* Er2ZnGe4 (Amm2): r2SCAN+rVV10 (remark: 4f moments left out) net spin moment 0.0 μB per atom
* scheelite-type RbReO4(114) surface: r2SCAN+rVV10 surface energy σ 0.3 J m-2
* CaHf(BO3)2(01-12) surface (No. 148): r²SCAN IP 7.8 eV
* V2NiGa (No. 71): r²SCAN G-modulus 71 GPa, Young's modulus 184 GPa
* BaHfN2 (No. 129): r2SCAN with the gap of HSE06, with independent particles film extinction coefficient at 193 nm 1.42, film RI at 193 nm 2.45
* Ba2Ca2Bi2S (I4/mmm): HSE atomic volume 36 Å³ per atom
* Ti3OsB4 (No. 38): r²SCAN (remark: the magnetic order is undecided) net spin moment 0.0 μB per atom
* Sr3Ga4O9 (P-1): the Bethe-Salpeter equation (on r2SCAN's bands, from G0W0's gap) calculated energy of the lowest optically active exciton (with E_g from G0W0) 5.05 eV
* Sr2LaSbO6 (P21/c), temperature: 300: Boltzmann equation in the hybrid HSE06 average κ_L at 300 K (HSE06, BTE) 2.19 W/(m K), smallest principal value of the HSE06 BTE lattice thermal conductivity tensor at 300 K 2.03 W/(m K), lattice thermal conductivity anisotropy ratio κ_max/κ_min at 300 K (BTE, HSE06) 1.19, average phonon linewidth-to-frequency ratio at 300 K from the Boltzmann transport equation with HSE06 3.37 %, HSE06 BTE fraction of phonon thermal conductivity arising from intermode tunneling at 300 K 18.66 %
* Ti2Tc3 (No. 139): r²SCAN v_F (rms) 6.03 10⁵ m/s, ħω_p,a 5.44 eV, Drude plasma frequency for E ∥ b 5.44 eV, ω_p (E ∥ c) 4.17 eV
* BaCa2O3 (No. 164): r²SCAN lattice thermal conductivity along the most conductive direction at 300 K (BTE, r2SCAN) 4.32 W/(m K)
* Ni2Te3O8 (No. 15): r2SCAN+U G-modulus 38 GPa, Young's modulus 94 GPa
* LiV2N3 (No. 12): r²SCAN atomic volume 8 Å³ per atom
* TlV5Se8 (No. 8): HSE calculated minimum direct band gap 0.90 eV, calculated E_g (with SOC) 0.82 eV
* Sc4SbTe3 (No. 194): vdW-DF3-opt2 net spin moment 0.0 μB per atom
* DyFe4Si2 (No. 58): r²SCAN volumetric mass density 7.40 g/cm3, formation energy with respect to competing phases 21 meV atom⁻¹, N(E_F) 0.42 per eV per atom